First-principles data

gas-phase reaction LaI3 + H2O → LaI2(OH) + HI | transition-state theory on CCSD(T)//PBE0-D3(BJ) (remark: not checked against measurements; the saddle lies below the separated products; the reactants first form a complex; the barrier from the reactants' complex may be much higher) | log10 of the pseudo-first-order rate coefficient (s⁻¹) at 200 °C under 100 Pa of the co-reactant 3.8 | log10 of the pseudo-first-order rate coefficient (s⁻¹) at 300 °C under 100 Pa of the co-reactant 4.3 | log10 of the pseudo-first-order rate coefficient (s⁻¹) at 400 °C under 100 Pa of the co-reactant 4.2
gas-phase reaction SiHMe3 + HF → SiHMe2F + CH4 | transition-state theory on CCSD(T)//PBE0-D3(BJ) (remark: not checked against measurements; the barrier from the reactants' complex may be much higher) | log10 of the pseudo-first-order rate coefficient (s⁻¹) at 200 °C under 100 Pa of the co-reactant -14.6 | log10 of the pseudo-first-order rate coefficient (s⁻¹) at 300 °C under 100 Pa of the co-reactant -11.5 | log10 of the pseudo-first-order rate coefficient (s⁻¹) at 400 °C under 100 Pa of the co-reactant -9.3
gas-phase reaction CoCl2 + H2 → CoHCl + HCl | transition-state theory on PBE0-D3(BJ) (remark: not checked against measurements; the saddle lies below the separated products; oxidative addition wasn't searched) | log10 of the pseudo-first-order rate coefficient (s⁻¹) at 200 °C under 100 Pa of the co-reactant -8.1 | log10 of the pseudo-first-order rate coefficient (s⁻¹) at 300 °C under 100 Pa of the co-reactant -5.7 | log10 of the pseudo-first-order rate coefficient (s⁻¹) at 400 °C under 100 Pa of the co-reactant -4.1
gas-phase reaction La(OMe)3 + NH3 → La(NH2)(OMe)2 + MeOH | transition-state theory on ωB97M(2)//ωB97M-V (remark: not checked against measurements; the saddle lies below the separated products; the reactants first form a complex; the barrier from the reactants' complex may be much higher) | log10 of the pseudo-first-order rate coefficient (s⁻¹) at 200 °C under 100 Pa of the co-reactant -1.9 | log10 of the pseudo-first-order rate coefficient (s⁻¹) at 300 °C under 100 Pa of the co-reactant -0.2 | log10 of the pseudo-first-order rate coefficient (s⁻¹) at 400 °C under 100 Pa of the co-reactant 1.0
gas-phase reaction WO2I2 + NH3 → WO2I(NH2) + HI | transition-state theory on r2SCAN-D4//PBE0-D3(BJ) (remark: not checked against measurements; the barrier from the reactants' complex may be much higher) | log10 of the pseudo-first-order rate coefficient (s⁻¹) at 200 °C under 100 Pa of the co-reactant -3.8 | log10 of the pseudo-first-order rate coefficient (s⁻¹) at 300 °C under 100 Pa of the co-reactant -2.7 | log10 of the pseudo-first-order rate coefficient (s⁻¹) at 400 °C under 100 Pa of the co-reactant -1.9
gas-phase reaction Sc(OiPr)3 + H2O → Sc(OH)(OiPr)2 + iPrOH | transition-state theory on PBE0-D3(BJ) (remark: not checked against measurements; the saddle lies below the separated products; the reactants first form a complex; the barrier from the reactants' complex may be much higher) | log10 of the pseudo-first-order rate coefficient (s⁻¹) at 400 °C under 100 Pa of the co-reactant 6.5
gas-phase reaction PF3 + H2O → PF2(OH) + HF | transition-state theory on PBE0-D3(BJ) (remark: not checked against measurements; the barrier from the reactants' complex may be much higher) | log10 of the pseudo-first-order rate coefficient (s⁻¹) at 200 °C under 100 Pa of the co-reactant -11.6 | log10 of the pseudo-first-order rate coefficient (s⁻¹) at 300 °C under 100 Pa of the co-reactant -9.1 | log10 of the pseudo-first-order rate coefficient (s⁻¹) at 400 °C under 100 Pa of the co-reactant -7.3
the gas-phase reaction MoMe6 + NH3 → MoMe5(NH2) + CH4 | transition-state theory on PBE0-D3(BJ) (remark: not checked against measurements; the barrier from the reactants' complex may be much higher) | log10 of the pseudo-first-order rate coefficient (s⁻¹) at 200 °C under 100 Pa of the co-reactant -6.9 | log10 of the pseudo-first-order rate coefficient (s⁻¹) at 300 °C under 100 Pa of the co-reactant -5.3 | log10 of the pseudo-first-order rate coefficient (s⁻¹) at 400 °C under 100 Pa of the co-reactant -4.2
gas-phase reaction TaCl5 + H2 → TaHCl4 + HCl | transition-state theory on ωB97M-V//PBE0-D3(BJ) (remark: not checked against measurements) | log10 of the pseudo-first-order rate coefficient (s⁻¹) at 200 °C under 100 Pa of the co-reactant -8.7 | log10 of the pseudo-first-order rate coefficient (s⁻¹) at 300 °C under 100 Pa of the co-reactant -6.4 | log10 of the pseudo-first-order rate coefficient (s⁻¹) at 400 °C under 100 Pa of the co-reactant -4.8
gas-phase reaction TiCp(NMe2)3 + H2O → TiCp(NMe2)2(OH) + HNMe2 | transition-state theory on ωB97M-V//PBE0-D3(BJ) (remark: not checked against measurements; the barrier from the reactants' complex may be much higher) | log10 of the pseudo-first-order rate coefficient (s⁻¹) at 200 °C under 100 Pa of the co-reactant -2.0 | log10 of the pseudo-first-order rate coefficient (s⁻¹) at 300 °C under 100 Pa of the co-reactant -1.4 | log10 of the pseudo-first-order rate coefficient (s⁻¹) at 400 °C under 100 Pa of the co-reactant -0.9
gas-phase reaction SbBr3 + H2O → SbBr2(OH) + HBr | transition-state theory on ωB97M-V//PBE0-D3(BJ) (remark: not checked against measurements; the saddle lies below the separated products; the barrier from the reactants' complex may be much higher) | log10 of the pseudo-first-order rate coefficient (s⁻¹) at 200 °C under 100 Pa of the co-reactant -2.7 | log10 of the pseudo-first-order rate coefficient (s⁻¹) at 300 °C under 100 Pa of the co-reactant -1.7 | log10 of the pseudo-first-order rate coefficient (s⁻¹) at 400 °C under 100 Pa of the co-reactant -1.0
gas-phase reaction Ir(iPr-amd)(CO)2 + NH3 → Ir(NH2)(CO)2 + HiPr-amd, iPr-amd: N,N'-diisopropylacetamidinato | transition-state theory on ωB97M(2)//PBE0-D3(BJ) (remark: not checked against measurements; the saddle lies below the separated products; the barrier from the reactants' complex may be much higher) | log10 of the pseudo-first-order rate coefficient (s⁻¹) at 200 °C under 100 Pa of the co-reactant -7.5 | log10 of the pseudo-first-order rate coefficient (s⁻¹) at 300 °C under 100 Pa of the co-reactant -4.6 | log10 of the pseudo-first-order rate coefficient (s⁻¹) at 400 °C under 100 Pa of the co-reactant -2.6
the gas-phase reaction HfH4 + NH3 → HfH3(NH2) + H2 | transition-state theory on PBE0-D3(BJ) (remark: not checked against measurements; the reactants first form a complex; the barrier from the reactants' complex may be much higher) | log10 of the pseudo-first-order rate coefficient (s⁻¹) at 300 °C under 100 Pa of the co-reactant 6.9 | log10 of the pseudo-first-order rate coefficient (s⁻¹) at 400 °C under 100 Pa of the co-reactant 6.5
gas-phase reaction WH6 + H2O → WH5(OH) + H2 | transition-state theory on CCSD(T)//PBE0-D3(BJ) (remark: not checked against measurements; the reactants first form a complex; the barrier from the reactants' complex may be much higher) | log10 of the pseudo-first-order rate coefficient (s⁻¹) at 200 °C under 100 Pa of the co-reactant 5.7 | log10 of the pseudo-first-order rate coefficient (s⁻¹) at 300 °C under 100 Pa of the co-reactant 5.3 | log10 of the pseudo-first-order rate coefficient (s⁻¹) at 400 °C under 100 Pa of the co-reactant 5.1
the gas-phase reaction Al(NMe2)3 + H2O → Al(NMe2)2(OH) + HNMe2 | transition-state theory on r2SCAN-D4//PBE0-D3(BJ) (remark: not checked against measurements; the saddle lies below the separated products; the reactants first form a complex; the barrier from the reactants' complex may be much higher; at the collision or kT/h limit) | log10 of the pseudo-first-order rate coefficient (s⁻¹) at 300 °C under 100 Pa of the co-reactant 6.9 | log10 of the pseudo-first-order rate coefficient (s⁻¹) at 400 °C under 100 Pa of the co-reactant 6.9
gas-phase reaction Cu(dmap)2 + H2O → Cu(OH)(dmap) + Hdmap, dmap: 1-dimethylamino-2-propoxo | transition-state theory on ωB97M-V//PBE0-D3(BJ) (remark: not checked against measurements; the saddle lies below the separated products; the barrier from the reactants' complex may be much higher) | log10 of the pseudo-first-order rate coefficient (s⁻¹) at 200 °C under 100 Pa of the co-reactant 0.3 | log10 of the pseudo-first-order rate coefficient (s⁻¹) at 300 °C under 100 Pa of the co-reactant 1.6 | log10 of the pseudo-first-order rate coefficient (s⁻¹) at 400 °C under 100 Pa of the co-reactant 1.7
gas-phase reaction Bi(OiPr)3 + NH3 → Bi(NH2)(OiPr)2 + iPrOH | transition-state theory on r2SCAN-D4//PBE0-D3(BJ) (remark: not checked against measurements; the saddle lies below the separated products; the barrier from the reactants' complex may be much higher) | log10 of the pseudo-first-order rate coefficient (s⁻¹) at 200 °C under 100 Pa of the co-reactant -1.0 | log10 of the pseudo-first-order rate coefficient (s⁻¹) at 300 °C under 100 Pa of the co-reactant -0.3 | log10 of the pseudo-first-order rate coefficient (s⁻¹) at 400 °C under 100 Pa of the co-reactant 0.2
the gas-phase reaction SiH3Cl + NH3 → SiH2Cl(NH2) + H2 | transition-state theory on ωB97M-V//PBE0-D3(BJ) (remark: not checked against measurements; the barrier from the reactants' complex may be much higher) | log10 of the pseudo-first-order rate coefficient (s⁻¹) at 200 °C under 100 Pa of the co-reactant -12.4 | log10 of the pseudo-first-order rate coefficient (s⁻¹) at 300 °C under 100 Pa of the co-reactant -9.7 | log10 of the pseudo-first-order rate coefficient (s⁻¹) at 400 °C under 100 Pa of the co-reactant -7.8
gas-phase reaction Ru(tBu-amd)2(CO)2 + NH3 → Ru(NH2)(tBu-amd)(CO)2 + HtBu-amd, tBu-amd: N,N'-di-tert-butylacetamidinato | transition-state theory on ωB97M(2)//PBE0-D3(BJ) (remark: not checked against measurements; the saddle lies below the separated products; the barrier from the reactants' complex may be much higher) | log10 of the pseudo-first-order rate coefficient (s⁻¹) at 200 °C under 100 Pa of the co-reactant -6.8 | log10 of the pseudo-first-order rate coefficient (s⁻¹) at 300 °C under 100 Pa of the co-reactant -5.3 | log10 of the pseudo-first-order rate coefficient (s⁻¹) at 400 °C under 100 Pa of the co-reactant -4.3
gas-phase reaction Ru(Me-amd)3 + H2O → Ru(OH)(Me-amd)2 + HMe-amd, Me-amd: N,N'-dimethylacetamidinato | transition-state theory on r2SCAN-D4//PBE0-D3(BJ) (remark: not checked against measurements; the saddle lies below the separated products; the barrier from the reactants' complex may be much higher) | log10 of the pseudo-first-order rate coefficient (s⁻¹) at 200 °C under 100 Pa of the co-reactant -0.9 | log10 of the pseudo-first-order rate coefficient (s⁻¹) at 300 °C under 100 Pa of the co-reactant 0.4 | log10 of the pseudo-first-order rate coefficient (s⁻¹) at 400 °C under 100 Pa of the co-reactant 0.7
gas-phase reaction TaCl5 + NH3 → TaCl4(NH2) + HCl | transition-state theory on CCSD(T)//PBE0-D3(BJ) (remark: not checked against measurements; the barrier from the reactants' complex may be much higher) | log10 of the pseudo-first-order rate coefficient (s⁻¹) at 200 °C under 100 Pa of the co-reactant -0.2 | log10 of the pseudo-first-order rate coefficient (s⁻¹) at 300 °C under 100 Pa of the co-reactant 0.3 | log10 of the pseudo-first-order rate coefficient (s⁻¹) at 400 °C under 100 Pa of the co-reactant 0.7
gas-phase reaction YCp3 + NH3 → YCp2(NH2) + CpH | transition-state theory on ωB97M-V//PBE0-D3(BJ) (remark: not checked against measurements; the saddle lies below the separated products; the barrier from the reactants' complex may be much higher) | log10 of the pseudo-first-order rate coefficient (s⁻¹) at 200 °C under 100 Pa of the co-reactant -4.7 | log10 of the pseudo-first-order rate coefficient (s⁻¹) at 300 °C under 100 Pa of the co-reactant -3.4 | log10 of the pseudo-first-order rate coefficient (s⁻¹) at 400 °C under 100 Pa of the co-reactant -2.4
gas-phase reaction HfH4 + H2S → HfH3(SH) + H2 | transition-state theory on CCSD(T)//PBE0-D3(BJ) (remark: not checked against measurements; the reactants first form a complex; the barrier from the reactants' complex may be much higher) | log10 of the pseudo-first-order rate coefficient (s⁻¹) at 200 °C under 100 Pa of the co-reactant 6.7 | log10 of the pseudo-first-order rate coefficient (s⁻¹) at 300 °C under 100 Pa of the co-reactant 6.3 | log10 of the pseudo-first-order rate coefficient (s⁻¹) at 400 °C under 100 Pa of the co-reactant 6.0
gas-phase reaction InMe3 + NH3 → InMe2(NH2) + CH4 | transition-state theory on PBE0-D3(BJ) (remark: not checked against measurements; the barrier from the reactants' complex may be much higher) | log10 of the pseudo-first-order rate coefficient (s⁻¹) at 200 °C under 100 Pa of the co-reactant -4.3 | log10 of the pseudo-first-order rate coefficient (s⁻¹) at 300 °C under 100 Pa of the co-reactant -3.1 | log10 of the pseudo-first-order rate coefficient (s⁻¹) at 400 °C under 100 Pa of the co-reactant -2.2